Calculated properties

- tetragonal ordered Li2Se0.5S0.5 (No. 123): MS2 energy of mixing from Li2Se and Li2S in the Fm-3m structure 6.752 meV/atom
- Li8Se3S (Pm-3m): PBE+D3(BJ) (remark: doubtful: it includes the strain energy of another functional's geometry) energy of mixing from Li2Se and Li2S in the Fm-3m structure 5.269 meV/atom